When an orthorhombic CoFeB2(1 0 0) slab (Pmn21) (9.0 Å thick layer) is calculated with MACE-MPA-0 (machine-learned potential), the surface energy is 2.7 J/m2.

We ran PBE+D3 on an orthorhombic AlB2N2P(1 0 0) slab (Imm2) (6.4 Å thick layer) (remark: doubtful: it includes the strain energy of another functional's geometry) and found that its surface energy is 2.1 J/m2.

When a monoclinic AlAuAsBr(0 1 0) slab (Cc) (22.8 Å thick layer) is calculated with PBE (remark: doubtful: it includes the strain energy of another functional's geometry), the surface energy is 0.2 J/m2.

We ran WC on a β-ZrSi(0 1 0) slab (5.0 Å thick layer) (remark: doubtful: it includes the strain energy of another functional's geometry) and found that its surface energy is 1.9 J/m2.